compound & space group & case & expt. & theory & remark & result \\
\hline
LaAuZnP$_{2}$ & P3m1, No. 156 & - & - & r2SCAN meta-GGA & doubtful: the gap is so narrow that the bands may be crossed or inverted & computed lowest direct band-gap energy E$_{dir}$ 0.125 eV \\
Li3BrICl & Cc & +1.5% biaxial strain in the (100) plane & - & r2SCAN meta-GGA & - & lowest optical-branch frequency at the BZ center (negative for an imaginary mode) 38.66 cm⁻¹; direction-averaged optical dielectric constant 2.733; polarization-averaged long-wavelength refractive index 1.653 \\
Cd$_{2}$YSbO$_{6}$ & R3, No. 146 & - & - & MACE-MPA-0 (machine-learned potential) & - & elastic tensor component C$_{44}$ 62.10 GPa; polycrystalline Poisson's ratio ν (Hill average) 0.315; longitudinal wave velocity of the polycrystalline aggregate 5.806 km s⁻¹; aggregate shear-wave velocity V$_{S}$ 3.019 km s⁻¹; Debye temperature (elastic) 421.1 K \\
AgNCO & Cmcm & +2% biaxial strain in the (100) plane & - & rVV10 & without LO-TO splitting & highest-frequency Γ mode without LO–TO splitting 2091 cm⁻¹ \\
InGa2BP4 & R3m & -0.5% biaxial strain in the (0001) plane & - & HISS & - & computed bandgap 1.29 eV \\
TiMoReS$_{6}$ & Cm, No. 8 & - & - & HSE06+D3(BJ) & - & E$_{form}$ -1.10 eV per atom \\
Ti$_{2}$Nb$_{3}$ & R-3m, No. 166 & - & - & DFT (PBEsol) & - & elastic tensor component C$_{33}$ 195.4 GPa; elastic tensor component C$_{44}$ 38.47 GPa; ħω_p (directional average) 5.179 eV; free-carrier plasma energy in the ab plane 5.361 eV; ħω_p,c 4.794 eV; mean ρ$_{0}$ × λ over crystal directions 7.026 10⁻¹⁶ Ω m² \\
InGaNAs & R3m, No. 160 & -2% biaxial strain in the (0001) plane & - & DFT-LDA & doubtful & strain energy per atom 7.494 meV/atom \\
PbCd$_{2}$SeTe$_{2}$ & P3m1, No. 156 & on the lattice of PbGe2SeTe2 & - & rVV10 & - & near-Fermi-level density of states (DOS, window half-width ≈ 0.2 eV) 0.196 states/eV per atom \\
LiAgAl$_{2}$S$_{4}$ & I-4, No. 82 & - & - & HSEsol & - & computed lowest direct band-gap energy E$_{dir}$ 4.099 eV; directionally averaged hole effective mass (harmonic mean) 1.459 m_e; isotropic shear modulus μ (Hill approximation) 23.74 GPa; aggregate Young's modulus Y (VRH) 62.98 GPa; elastic tensor component C$_{11}$ 82.47 GPa; elastic tensor component C$_{12}$ 46.47 GPa \\
YSi2NbO8 & I-4 & - & - & DFT (PBEsol) & - & lowest optical-branch frequency at the BZ center (negative for an imaginary mode) 170.1 cm⁻¹; direction-averaged optical dielectric constant 4.947; average lattice thermal conductivity at 300 K 9.605 W/mK; lattice thermal conductivity perpendicular to the c axis at 300 K 11.00 W/mK; c-axis phonon thermal conductivity κ$_{ph}$ at T = 300 K 6.812 W/mK; κ$_{l}$,avg (300 K, no isotope scattering) 9.616 W/mK \\
Cs2KAg3C6 & C2/m & - & - & DFT (PBEsol) & doubtful: it relaxed to a cell whose proportions differ from the given one's by over 8% & atomic volume 27.6 Å^3/atom \\
ScGaAl2N4 & Pm & -0.5% biaxial strain in the (100) plane & - & mBJ & - & computed bandgap 4.27 eV \\
Mg$_{2}$CdZnSe$_{4}$ & Cm, No. 8 & +0.8% biaxial strain in the (001) plane & - & DD-r²SCANH & - & computed bandgap 3.23 eV \\
Co$_{4}$AlIn$_{2}$Ge & Pmmm, No. 47 & +4.5% biaxial strain in the (001) plane & - & optB88-vdW & - & near-Fermi-level density of states (DOS, window half-width ≈ 0.2 eV) 0.590 states/eV per atom; DOS spin polarization near E$_{F}$ 24.61 %; highest spin magnetic moment among all atomic sites 0.630 μB \\
MgScSn$_{2}$ & P4/mmm, No. 123 & - & - & r2SCAN meta-GGA & - & E$_{form}$ -0.40 eV per atom \\
HfZr$_{3}$Cl$_{8}$ & R3m, No. 160 & - & - & rVV10 & - & atomic volume 21.7 Å^3/atom \\
ZrTiPbO$_{2}$ & Cmcm, No. 63 & - & - & BEEF-vdW & doubtful & atomic volume 16.4 Å^3/atom \\
titanium dioxide-II & - & +5.4% shear strain between [001] and [100] & unstrained TiO2 (rutile, P42/mnm): static permittivity 100 (static) & r²SCAN+D3(BJ)-ATM & - & static dielectric constant 68.2 \\
SrAgAsO$_{4}$ & Cmcm, No. 63 & - & - & HSE06 hybrid DFT & - & E$_{form}$ -1.72 eV per atom \\
YPtAu$_{2}$ & P4/mmm, No. 123 & - & - & PET-OMAD-S (machine-learned potential) & - & E$_{form}$ -0.71 eV per atom \\
LaAgMgGa$_{4}$ & P4/mmm, No. 123 & - & - & PET-OMAD-S (machine-learned potential) & - & bulk modulus K 62 GPa \\
PdNiGa & P4/nmm, No. 129 & - & - & DFT (PBEsol) & - & lowest optical-branch frequency at the BZ center (negative for an imaginary mode) 84.52 cm⁻¹; basal-plane resistivity due to electron-phonon scattering at 300 K 10.04 μΩ cm; ρ$_{ph}$(300 K) along c 11.13 μΩ cm; total EPC strength λ 0.238; electron MFP at 300 K 9.777 nm \\
PbHgSeTe & P-6m2, No. 187 & - & - & r²SCAN+rVV10 & - & near-Fermi-level density of states (DOS, window half-width ≈ 0.2 eV) 0.117 states/eV per atom \\